Computed values

Task: estimate the DFT-r2SCAN result for an O atom (bonded to 2 In and 2 Ga at 1.98 to 2.10 Å) in amorphous indium gallium oxide with an atomic In:Ga ratio of 1:1 (defect-free, quenched sample 2) (remark: such values missed their lab check; a learned potential made the glass).
Answer: ¹⁷O quadrupolar coupling constant C_Q -1.79 MHz and EFG tensor asymmetry 0.74

Q: What does DFT-r2SCAN give for an O atom (bonded to 1 In and 2 Ga; 2.89 Å from the defect) at interstitial H (charge +1; as a hydroxyl; nearest metals Ga at 2.3 Å, Ga at 2.5 Å, In at 3.2 Å, Ga at 3.4 Å and In at 3.5 Å) in amorphous InGaZnO₄ generated with a cooling rate of 270 K/ps (remark: such values missed their lab check; a learned potential made the glass; includes a lasting rearrangement of the glass)?
A: The ¹⁷O quadrupolar coupling constant C_Q is 5.47 MHz and the EFG tensor asymmetry is 0.64.

Q: What does LAK on r2SCAN geometries give for an O atom (bonded to 2 In, 1 Ga and 1 Zn; 3.81 Å from the defect) at interstitial H (charge -1; as a hydroxyl; nearest metals Zn at 2.4 Å, In at 2.5 Å, In at 2.6 Å, In at 2.9 Å and In at 3.1 Å) in amorphous In-Ga-Zn oxide (In:Ga:Zn = 5:1:3) (remark: such values missed their lab check; a learned potential made the glass; it may ionize in a larger cell; metals trap two of the electrons, and in HSE06 such forms are almost never as stable as charge +1; includes a lasting rearrangement of the glass)?
A: The ¹⁷O quadrupolar coupling constant C_Q is 0.65 MHz.

Q: What does DFT-r2SCAN give for an O atom (bonded to 1 In, 1 Ga and 1 Zn at 1.94 to 2.06 Å) in amorphous indium gallium zinc oxide with an atomic ratio of In:Ga:Zn = 2:1:1 (defect-free, quenched sample 1) (remark: such values missed their lab check; a learned potential made the glass)?
A: The ¹⁷O quadrupolar coupling constant C_Q is 4.60 MHz and the EFG tensor asymmetry is 0.44.